NbMo2AlC2 (P63/mmc) / PBEsol / formation energy: -0.37 eV/atom
AlS (aluminium monosulfide) (Pnnm, #58) / PBEsol / lowest q = 0 optical phonon frequency ν_opt (minus sign if imaginary): 71.39 cm^-1 / κ_l,avg (300 K): 13.35 W m⁻¹ K⁻¹ / direction-averaged lattice contribution to the thermal conductivity at 300 K with every element isotopically pure: 13.46 W m⁻¹ K⁻¹
GaMn2AgSe4 (I-42m, #121) / PBEsol (remark: not the ground state) / magnetic moment: 1.25 μB/atom
ordered Ga0.5Al0.5BAs2 (Amm2, #38) / PET-OMAD-S (machine-learned potential) (remark: without LO-TO splitting) / ω_max(Γ): 596 cm^-1
Rb2TeO4 (rubidium tellurate) (I4/mmm, #139) / LDA (remark: doubtful: it includes the strain energy of another functional's geometry) / formation energy: -1.71 eV/atom
BiLiK2 (Cmcm, #63) / PBEsol / transverse sound velocity v_t of the polycrystalline aggregate: 1.563 km/s / θ_D from the mean sound velocity: 156.0 K
Cu2ScInO2Te2 (P4mm, #99) / r2SCAN / N(E) within ~0.2 eV of E_F: 0.238 states/eV per atom
ordered MgIn0.5Ga1.5O4 (R-3m, #166) / r2SCAN (remark: without LO-TO splitting) / ω_max(Γ): 672 cm^-1
Ag2MgSiS4 (I-42m, #121) / r2SCAN / cell volume per atom: 21.7 Å^3/atom
A15 niobium-three-tin (Pm-3n, #223), uniaxial strain ε = +1.6% along [001] / r2SCAN-L / N(E) within ~0.2 eV of E_F: 1.299 states/eV per atom
ordered W0.5Mo0.5SiC2 (P3m1, #156), uniaxial strain ε = +2% along [0001] / HISS / N(E) within ~0.2 eV of E_F: 0.227 states/eV per atom / elastic strain energy: 6.879 meV atom⁻¹ / longitudinal stress in uniaxial tension (+) or compression (−): 9.888 GPa
NiNb (Pmma, #51) / PET-OMat-S (machine-learned potential) / cell volume per atom: 14.4 Å^3/atom